DFT-PBE run on AuCu3-type YIn3 (space group Pm-3m, cubic), neutral yttrium vacancy, 32-site supercell finished: density of states N(E) averaged over approximately E_F ± 0.4 eV = 0.484 states/eV per atom
DFT-PBE run on TiWCS (space group P-6m2, hexagonal), substitutional molybdenum impurity at the tungsten site, 1/8 substitution finished: density of states N(E) averaged over approximately E_F ± 0.4 eV = 0.439 states/eV per atom
DFT-r2SCAN run on CrFeB8 (space group P2/m, monoclinic) finished: density of states N(E) averaged over approximately E_F ± 0.4 eV = 0.173 states/eV per atom
PBE+D3(BJ) run on zirconium tribromide (space group P63/mcm, hexagonal), substitutional iodine impurity at the bromine site, x_I = 5.56% (remark: doubtful) finished: density of states N(E) averaged over approximately E_F ± 0.4 eV = 0.300 states/eV per atom
DFT (LDA) run on Pt2SSe2Te (space group Pm), As substituting for Se (site 1 of 2), 1 in 8 finished: density of states N(E) averaged over approximately E_F ± 0.4 eV = 0.298 states/eV per atom
WC run on A15 Nb3Ge (space group Pm-3n), Sb substituting for Ge, 25% Sb (remark: doubtful) finished: density of states N(E) averaged over approximately E_F ± 0.4 eV = 0.904 states/eV per atom
DFT-r2SCAN run on Hf2TiN3 (space group C2/m) finished: density of states N(E) averaged over approximately E_F ± 0.4 eV = 0.346 states/eV per atom
DFT-PBEsol run on Pt6ZnAl (space group P4/mmm, tetragonal), substitutional gallium impurity at the aluminum site, 1/4 substitution finished: density of states N(E) averaged over approximately E_F ± 0.4 eV = 0.685 states/eV per atom
r2SCAN+D3(BJ) run on Nb2WMoS8 (space group Pmm2, orthorhombic), substitutional phosphorus impurity at the sulfur site (next to 1 Nb and 2 W), 1/16 substitution finished: density of states N(E) averaged over approximately E_F ± 0.4 eV = 0.443 states/eV per atom
DFT-PBEsol run on AuAg5 (space group P-3m1), neutral Ag vacancy (site 2 of 3), 24-atom cell (remark: doubtful) finished: density of states N(E) averaged over approximately E_F ± 0.4 eV = 0.268 states/eV per atom
DFT-PBE run on CuIn2Te4 (space group I-4, tetragonal), substitutional zinc impurity at the indium site (site 1 of 2), 1/10 substitution (remark: doubtful) finished: density of states N(E) averaged over approximately E_F ± 0.4 eV = 0.480 states/eV per atom
DFT (LDA) run on TiVSi4 (space group C2, monoclinic), substitutional manganese impurity at the titanium site, 1/6 substitution finished: density of states N(E) averaged over approximately E_F ± 0.4 eV = 0.500 states/eV per atom, spin polarisation near the Fermi level = -3.10 %, net spin magnetization integrated over the cell = 1.175 Bohr magnetons, largest single-site spin moment (m_max) = 1.025 Bohr magnetons
DFT-PBEsol run on FeNiB2 (space group I-4m2, tetragonal), neutral boron vacancy (site 2 of 2), 32-site supercell finished: density of states N(E) averaged over approximately E_F ± 0.4 eV = 0.498 states/eV per atom, spin polarisation near the Fermi level = -35.76 %, net spin magnetization integrated over the cell = 9.573 Bohr magnetons, largest single-site spin moment (m_max) = 1.628 Bohr magnetons
DFT-PBE run on LuPd3 (space group Pm-3m) (remark: doubtful) finished: density of states N(E) averaged over approximately E_F ± 0.4 eV = 0.480 states/eV per atom
DFT-PBEsol run on Hf4C3N (space group R-3m), P substituting for C (site 2 of 2), 1 in 12 finished: density of states N(E) averaged over approximately E_F ± 0.4 eV = 0.192 states/eV per atom
DFT-PBE run on TaNbC2 (space group C2/m, monoclinic) finished: density of states N(E) averaged over approximately E_F ± 0.4 eV = 0.348 states/eV per atom
DFT (LDA) run on MoSiC2 (space group P63mc, hexagonal), neutral molybdenum vacancy, 32-site supercell finished: density of states N(E) averaged over approximately E_F ± 0.4 eV = 0.366 states/eV per atom
DFT-r2SCAN run on InC (space group Fm-3m, cubic), neutral indium self-interstitial, 32-site supercell finished: density of states N(E) averaged over approximately E_F ± 0.4 eV = 0.475 states/eV per atom
RPBE run on HfZrAs4 (space group Pmn21, orthorhombic), neutral zirconium vacancy, 24-site supercell finished: density of states N(E) averaged over approximately E_F ± 0.4 eV = 0.309 states/eV per atom
PW91 run on Hf5CN4 (space group Immm, orthorhombic), substitutional chlorine impurity at the nitrogen site (site 2 of 2), x_Cl = 25% finished: density of states N(E) averaged over approximately E_F ± 0.4 eV = 0.407 states/eV per atom
DFT (LDA) run on SrMg2 (space group P63/mmc, hexagonal) finished: density of states N(E) averaged over approximately E_F ± 0.4 eV = 0.719 states/eV per atom
DFT (LDA) run on CsCl-type TiFe, substitutional platinum impurity at the iron site, 1/16 substitution (remark: doubtful) finished: density of states N(E) averaged over approximately E_F ± 0.4 eV = 0.538 states/eV per atom
optB88-vdW run on Nb2WMoSe8 (space group Pmm2, orthorhombic), neutral niobium vacancy (site 2 of 2), 24-site supercell (remark: doubtful: the cells may differ in a second way, such as a distortion that only some of them made, so their differences needn't come from the stated change) finished: density of states N(E) averaged over approximately E_F ± 0.4 eV = 0.569 states/eV per atom
optB86b-vdW run on PtCuAl4 (space group R-3m, rhombohedral), neutral carbon in an interstitial position, 24-site supercell finished: density of states N(E) averaged over approximately E_F ± 0.4 eV = 0.312 states/eV per atom